## cubic Co1 Si2 in Fm-3m, no. 225, 0.2 at% Co above stoichiometry
RPBE + transition-state theory with r²SCAN vibrations results
remark: the same calculation in r2SCAN missed its lab check on diffusion in compounds; the vibrations may not be converged with the k-points; a lower path may exist
log₁₀ of the Co diffusivity for net mass transport (not the tracer diffusivity) in cm²/s at 100 °C: -34.8
log₁₀ of the Co diffusivity for net mass transport (not the tracer diffusivity) in cm²/s at 300 °C: -23.9
log₁₀ of the Co diffusivity for net mass transport (not the tracer diffusivity) in cm²/s at 400 °C: -20.9